Calculated properties

r2SCAN meta-GGA predicts that the (Mg$_{\mathrm{Ga}}$ + Va$_{\mathrm{Ga}}$) complex in zinc-blende gallium monoarsenide (space group F$\bar{4}$3m) (remark: Mg_Ga–v_Ga(0) can rearrange into a lower defect; the host may rearrange around Mg_Ga–v_Ga(0); Mg_Ga–v_Ga can rearrange into a lower defect) has a (0/−2) defect level above the top of the valence band of 0.26 eV. HSE06 hybrid DFT gives Zn vacancy in Mg2HgZnSe4 (space group I-42m) (remark: further charges may be stable) a (+2/0) defect level above the top of the valence band of 0.65 eV, a (+2/0) defect level below the bottom of the conduction band of 1.48 eV, a (0/−2) defect level above the top of the valence band of 1.15 eV and a (0/−2) defect level below the bottom of the conduction band of 0.98 eV.